DD-PBE0 on HSE06 geometries run on wurtzite AlN [P63mc], Pt on Al's site, charge -2, spin 1/2, about C1 symmetry, nucleus: Al with 4 N at 1.80 to 1.91 Å, 3.0 Å from the atom with the most spin (remark: the isotropic part lacks core polarization) finished: ²⁷Al isotropic hyperfine coupling constant = 18.8 MHz, axial part b of the aluminum-27 hyperfine interaction (A∥ = A_iso + 2b) = 1.65 MHz